Calculations on substitutional I on the S site in 2H-tungsten(IV) sulfide (P6_3/mmc) with HSE (remark: a charge may not be stable; this method missed its lab check) yield a lowest stable charge of -1 e. Calculations on interstitial Cu diffusion in tantalum(III) nitride (P-6m2) with r²SCAN yield a Bader charge of Cu (at the transition state) of 0.01 e, a magnetic moment of Cu (at the transition state) of 0.0 μB, a relaxation volume (at the transition state) of 22.4 Å³, a shortest Cu-N distance (at the transition state) of 1.83 Å and a shortest Cu-Ta distance (at the transition state) of 2.30 Å. With r2SCAN + Boltzmann transport with electron-phonon scattering, we obtain for B33 ZrNi (Cmcm) (axes a < c < b) (remark: this method missed its lab check on Hall coefficients for a constant mean free path; the lattice has imaginary phonons at 295 K in one or more functionals) an ordinary weak-field Hall coefficient at 295 K (negative if electron-like) (field along a) of -3.28 ×10⁻¹⁰ m³/C, an ordinary weak-field Hall coefficient at 295 K (negative if electron-like) (field along b) of -1.93 ×10⁻¹⁰ m³/C, an ordinary weak-field Hall coefficient at 295 K (negative if electron-like) (field along c) of -2.85 ×10⁻¹⁰ m³/C, an ordinary weak-field Hall coefficient at 295 K (negative if electron-like) (averaged over directions) of -2.69 ×10⁻¹⁰ m³/C and a phonon-limited Hall mobility at 295 K (from the means over directions) of 11 cm²/(V s). With r2SCAN on PBEsol geometries, we obtain for randomly distributed H interstitials in nickel monosilicide (Pnma) (defect-to-lattice-site ratio 3.1:100) a density of states at the Fermi level of 0.25 states/(eV atom). Calculations on the aqueous cleavage of the Si-O bond of Si(OH)F2-OSiH3 (a cluster model of SiO2) by F⁻ (1 further explicit water, etchant at 1 mol/L, associative path) with r2SCAN-D4/SMD//B3LYP-D4 (remark: this method missed its lab check; with so few waters the separated reactants lie too high, so the etchant seems too reactive) yield a Gibbs energy of the reactant complex relative to the separated reactants (25 °C) of -29.5 kJ/mol, a Gibbs energy of the first transition state relative to the separated reactants (Si-F forms, 25 °C) of -13.8 kJ/mol, a Gibbs energy of the intermediate relative to the separated reactants (adduct, 25 °C) of -58.1 kJ/mol, a Gibbs energy of the second transition state relative to the separated reactants (Si-O breaks and H transfer, 25 °C) of 13.7 kJ/mol and a Gibbs energy of the product complex relative to the separated reactants (25 °C) of -50.5 kJ/mol. Calculations on the gas-phase dissociative ionization e⁻ + SiMe2(SMe) → SiMe2⁺ + SMe + 2 e⁻ with r2SCAN-D4//ωB97X-D3(BJ) (remark: not checked against measurements) yield a thermochemical threshold energy at 0 K of 10.41 eV. With r2SCAN+rVV10, we obtain for the reaction Si-O + HF → Si-F + H-O of one molecule with one Si-O bond in PSG with a 1:8 P:Si atomic ratio (modeled as Si32P4O74) (with the unreacted molecule near a typical 1.61 Å bond between the Si to be attacked (4 O neighbors) and the leaving O (2 Si neighbors, bond angle 162°)) (remark: the glass is a bond-switching model) a distance from the attacked Si to the leaving O of 1.61 Å, a distance from the attacked Si to the molecule's F of 3.36 Å, a distance from the molecule's F to the transferred H of 0.97 Å and a distance from the leaving O to the transferred H of 3.81 Å. Calculations on RuO4 adsorbed on a full inhibitor layer of bis(dimethylamino)dimethylsilane (bound by SiMe2(NMe2)2 → SiC6H17N2* + ½ H2; 1.9 per nm²) on clean Ru(0001) surface (1.57 nm² surface unit cell) with transition-state theory on optB88-vdW//r2SCAN+rVV10 (remark: not checked against measurements; the adsorbed precursor is ionized, so this holds only at about one per cell; with estimated vibrations) yield a Arrhenius activation energy of molecular desorption (250 °C) of 1.37 eV, a log10 of the rate constant of molecular desorption in s⁻¹ (150 °C) of -0.9, a log10 of the rate constant of molecular desorption in s⁻¹ (250 °C) of 2.2 and a log10 of the rate constant of molecular desorption in s⁻¹ (350 °C) of 4.3. Calculations on wurtzite AlN with Li on 2.08% of the cation sites and Hf on 4.17% of the cation sites (stress-free, one quasi-random Al45Hf2LiN48 cell) with GGA-PBEsol (remark: the same calculation in r2SCAN+rVV10 missed its lab check) yield an optical permittivity perpendicular to c of 4.71 and an optical permittivity along c of 4.97. With r2SCAN-D4//ωB97X-D3(BJ), we obtain for the gas-phase dissociative ionization e⁻ + Mo(NtBu)(OH)2 → Mo(NtBu)(OH) + OH⁺ + 2 e⁻ (remark: not checked against measurements; a ground state's spin is unsure) a thermochemical threshold energy at 0 K of 17.10 eV. Calculations on the solution-phase reaction HF + [MoOF5(OH)]²⁻ → H2O + [MoOF6]²⁻ (solvent: water) with DLPNO-CCSD(T)/CBS//B3LYP-D4 plus ωB97M-V/SMD solvation with no outer waters (remark: not checked against measurements, and ωB97M-V/SMD's mean absolute error on binding constants is 8.1 log units) yield a log10 of the equilibrium constant at 25 °C of 5.6. Calculations on substitutional Cl on Al sites at the (101)[010] symmetric tilt grain boundary of θ-phase CuAl2 (1 solute atom per 0.92 nm²) with GGA-PBEsol (remark: not checked against measurements; a lower structure of the clean boundary exists) yield a Rice-Wang change in the work of separation per solute atom (negative if embrittling) (solute at its most stable site on either fracture surface) of -1.62 eV. Calculations on the reaction W((CH3)3CN)(N(CH3)2)2* → W(N(CH3)2)2* + (CH3)3CN* on Si-terminated tetragonal WSi2(112) with r2SCAN+rVV10//rev-vdW-DF2 (remark: the same calculation in rev-vdW-DF2 missed its lab check) yield an activation barrier from the adsorbed reactant of 1.24 eV. With transition-state theory on optB88-vdW//r2SCAN+rVV10, we obtain for the reaction [C4H12NSi]* + Ru(tmm)(CO)3 → [C4H12NSi]Ru(tmm)(CO)2* + CO (Ru(tmm)(CO)3 = tricarbonyl(trimethylenemethane)ruthenium) at a full inhibitor layer of bis(dimethylamino)dimethylsilane (bound by SiMe2(NMe2)2 + H* → SiC4H12N* + C2H7N; 0.7 per nm²) on SiOCH, modeled as methylated amorphous SiO2 with 2.8 Si-CH3 and 1.4 OH per nm² (at a gas pressure of 10 Pa, in a 1.45 nm² simulation cell) (remark: not checked against measurements; one patch of a glass that a learned potential made; the slab may have a lower form; with estimated vibrations) a Arrhenius activation energy of desorption of the gaseous product (250 °C) of 0.22 eV and a log10 of the rate constant of desorption of the gaseous product in s⁻¹ (250 °C) of 11.9. With HSE06 ΔSCF on r2SCAN geometries, we obtain for a H interstitial defect in rock-salt magnesium monoxide (charge -1, atom: Mg with 1 H at 1.76 Å and 6 O at 2.14 to 2.25 Å, 1.8 Å from the defect) (remark: such values missed their lab check, which had only other elements; the frozen core may make Mg's shifts 10 to 20% too large) a core-level Mg 2p binding-energy shift (relative to the perfect crystal) of -0.41 eV. With r2SCAN ΔSCF, we obtain for interstitial Rh in beta-Si3N4 (P63/m) (charge -1, atom: N with 3 Si at 1.71 to 1.76 Å, 2.9 Å from the defect) (remark: such values missed their lab check) a core-level N 1s binding-energy shift (relative to the same site in the perfect crystal) of -0.90 eV, a core-level N 1s binding-energy shift (relative to the mean over N's sites in the perfect crystal) of -0.80 eV, an initial-state part of the N 1s shift (relative to the same site in the perfect crystal) of -0.65 eV and a final-state (screening) part of the N 1s shift (relative to the same site in the perfect crystal) of -0.25 eV. With rev-vdW-DF2, we obtain for the reaction MoO2(acac)2(g) + Zn(C2H5)2(g) → Mo(s) + Zn(g) + CHCCCH(g) + 2 C2H4(g) + 6 CO(g) + 7 H2(g) (acac: acetylacetonate) (remark: this method missed its lab check, putting depositions too far uphill) an electronic reaction energy of 17.16 eV, a reaction free energy with each gas at 1 bar (200 °C) of 5.09 eV, a reaction free energy with each gas at 1 bar (300 °C) of 3.00 eV and a reaction free energy with each gas at 1 bar (400 °C) of 0.90 eV. With r2SCAN+rVV10, we obtain for an M-phase (P21/c) HfO2 (011) film with 7 layers of metal ions and vacuum on both sides (pristine surface) (remark: not checked against measurements; the k-mesh can miss a band edge) an electron affinity (from the bulk band edge, face with the higher vacuum level) of 2.30 eV and an electron affinity (from the bulk band edge, face with the lower vacuum level) of 1.81 eV. Calculations on gaseous GeCl2(NH3) with PBE0-D3(BJ) yield a Ge-Cl distance (centre to ligand) of 2.247 Å, a Ge-N distance (centre to ligand) of 2.181 Å, an intrinsic atomic orbital charge on the central Ge of 0.54 e and a Bader charge on the central Ge of 1.13 e. Calculations on the gas-phase dissociative ionization e⁻ + MgCl(NEt2) → MgCl + NEt2⁺ (rearranged) + 2 e⁻ with B2GP-PLYP-D3(BJ)//ωB97X-D3(BJ) (remark: not checked against measurements) yield a thermochemical threshold energy at 0 K of 8.08 eV. With BEEF-vdW on rescaled rev-vdW-DF2 geometries, we obtain for substitutional P on one Si site 3.1 Å below the Si-terminated C54-TiSi2(111) surface (axis convention a < b < c) (remark: the same calculation in rev-vdW-DF2 missed its lab check on pure metals; the clean surface is partly reconstructed) a substitution energy (P taken from gaseous PH3 minus 3/2 H2, Si returned to solid Si) of -0.39 eV and a segregation energy (from the like site 4.4 Å deep, negative if this site is favored) of 0.04 eV. With RPA+rSE@PBEsol//r2SCAN+rVV10, we obtain for HF on H-terminated Si(110), all top-layer Si dangling bonds capped by H (coverage 0.80 × 10¹⁴ cm⁻², molecular state) (remark: not checked against measurements) an adsorption energy (negative if bound) of -0.13 eV. Calculations on the ligand transfer F* + SiHCl(CH3)2 → Cl* + SiHF(CH3)2, which hands Cl to a top Hf atom (originally bonded to 6 F) on HfF4(100) (1.52 nm² cell) with transition-state theory on rev-vdW-DF2//r2SCAN+rVV10 (remark: r2SCAN+rVV10 missed its lab check on barriers) yield a log10 of the rate of crossing the barrier in s⁻¹ (from the gas at 1 Torr, per free site, 150 °C) of -1.1, a log10 of the rate of crossing the barrier in s⁻¹ (from the gas at 1 Torr, per free site, 250 °C) of -1.0, a log10 of the rate of crossing the barrier in s⁻¹ (from the gas at 1 Torr, per free site, 350 °C) of -0.8, a log10 of the rate constant of crossing the barrier in s⁻¹ (from the adsorbed state, 150 °C) of 2.7, a log10 of the rate constant of crossing the barrier in s⁻¹ (from the adsorbed state, 250 °C) of 4.5 and a log10 of the rate constant of crossing the barrier in s⁻¹ (from the adsorbed state, 350 °C) of 5.7. Calculations on the gas-phase dissociative ionization e⁻ + InH3(py) → InH3⁺ (as loosely held pieces) + pyridine + 2 e⁻ (py: pyridine) with PBE0-D3(BJ)//ωB97X-D3(BJ) (remark: not checked against measurements) yield a thermochemical threshold energy at 0 K of 10.27 eV.